Calculated properties

Within r2SCAN + T-matrix and Boltzmann transport, Si incorporated on the Ga sublattice in GaSb (gallium antimonide) (defects of charge +1 at 1 × 10²⁰ cm⁻³, no scattering by free electrons or holes) (remark: this method missed its lab check on dopants that give free carriers; the defect's scattering is probably a little low) is found to have an avg. phonon-defect scattering rate (ΔIFC only, f = 0.5 THz) of 0.0034 ns⁻¹, an avg. phonon-defect scattering rate (ΔIFC only, f = 1 THz) of 0.081 ns⁻¹, an avg. phonon-defect scattering rate (ΔIFC only, f = 1.5 THz) of 3.2 ns⁻¹, an avg. phonon-defect scattering rate (ΔIFC only, f = 2 THz) of 14 ns⁻¹ and an avg. phonon-defect scattering rate (ΔIFC only, f = 3 THz) of 0.84 ns⁻¹. Within ωB97M-V/SMD//B3LYP-D4, the first transition state in the aqueous cleavage of the Si-O bond of Si(OH)2F-OSiH3 (a cluster model of SiO2) by NH2OH (by its O) (3 further explicit waters, etchant at 1 mol/L, associative path; at this point: Si-O forms) is found to have a Wiberg bond order between the central Si and the leaving O of 0.71, a central Si atomic charge (IAO) of 1.97 e, an IAO partial charge of the leaving oxygen atom of -1.03 e and a WBI of the forming Si–O bond of 0.11. the gas-phase reaction Mo((CH3)3CN)2(N(CH3)2)2 → Mo((CH3)3CN)2(CH3NCH2) + HN(CH3)2 was studied in ωB97M-V//PBE0-D3(BJ) (remark: not checked against measurements), where its heat of reaction, ΔH, at 298 K equals 210.8 kJ/mol. the gas-phase dissociative ionization e⁻ + OsMe → Os⁺ + CH3 + 2 e⁻ was studied in CCSD(T)//ωB97X-D3(BJ) (remark: not checked against measurements), where its thermochemical reaction threshold ΔE(0 K) equals 10.70 eV. An O atom (in O4Ru; bonded to Ru; one of 2 alike) of reacted RuO4 (turned into CH3O4Ru (with CH3 from the slab, on Si)) on amorphous SiO2 with 2.1 OSiMe3 and 2.1 OH per nm² (adsorbed at an areal density of 0.69/nm²) was studied in PBEsol ΔSCF on r2SCAN+rVV10 geometries (remark: its lab check passed, but had no case like this; one small patch, and a learned potential made the glass; the surface is metastable, as it has a lower form; other products may be lower), where its O 1s binding energy (referenced to the vacuum level of the adsorbate-free surface, calibrated to one measured line) equals 536.52 eV and its O 1s core-level shift with respect to the substrate line equals -1.02 eV. Within r2SCAN ΔSCF on r2SCAN+rVV10 geometries, a surface Ti atom (bonded to 5 O, and to N of the adsorbate; 0.4 Å below the adsorbate-free surface's top heavy atom) beside the adsorbed product of the step SiMe3(NMe2) → SiMe3* + NMe2* on bare (101) surface of anatase TiO2 (adsorbed at an areal density of 0.86/nm²) (remark: its lab check passed, but had no case like this; the product may have lower forms; less sure for a transition metal in a compound) is found to have a Ti 2p3/2 core-level shift with respect to the substrate line of -0.44 eV, an initial-state component of the Ti 2p3/2 binding energy shift with respect to the substrate line of -0.39 eV and a Ti 2p3/2 final-state shift vs. the substrate line of -0.05 eV. Within PW6B95-D3(BJ)//ωB97X-D3(BJ), gaseous CoHCl(CO)2(NO) (remark: spin-contaminated) is found to have a ΔEST (triplet minus singlet) of 33.9 kJ/mol. Within PBE0-D3(BJ)//ωB97X-D3(BJ), the gas-phase dissociative electron attachment e⁻ + InEtCl2 → InCl2⁻ + C2H5 (remark: not checked against measurements) is found to have a thermochemical reaction threshold ΔE(0 K) of -0.85 eV. a single Cu adatom at an A step (with a square microfacet), with Zn in every second site of its edge, of Cu(111) was studied in r2SCAN+rVV10 (remark: this method missed its lab check on metal adatoms; the added element's arrangement is assumed), where its adatom adsorption energy at the lower step edge, referenced to the isolated atom (negative if bound) equals -3.838 eV. Within HSE06 + transition-state theory with a kT/h prefactor, a N3≡Ga• dangling bond near the Si3N4/GaN polar-face interfaces (0.6 Å into the GaN from interface 1, the Ga face, (0001), of GaN against Si3N4, total charge +1, reaction: Ga-H + H on an anion → bare Ga + H2) (remark: one path at one site in one model; not checked against measurements) is found to have a log10(kf/s⁻¹) with zero-point energy correction at 125 °C of -2.8, a log10(kf/s⁻¹) with zero-point energy correction at 400 °C of 3.9, a log10(k_rev/s⁻¹) with zero-point energy correction at 125 °C of 8.6 and a log10(k_rev/s⁻¹) with zero-point energy correction at 400 °C of 10.6. CH4 adspecies on the Al termination of CuAl2(001) (theta phase) was studied in rev-vdW-DF2, where its d(C–H) in the adsorbate equals 1.10 Å. Within r2SCAN+rVV10, a Cl atom (bonded to Si, and to Si of the surface; Cl-Si 2.28 Å, Cl-surface Si 2.28 Å) of intact adsorbed SiCl4 on bare β-Si3N4(0001) (coverage 0.67 per nm²) (remark: the surface is metastable, as it has a lower form; at best metastable, as a reacted form is lower) is found to have a height h above the top non-H atom of the adsorbate-free slab of 1.5 Å.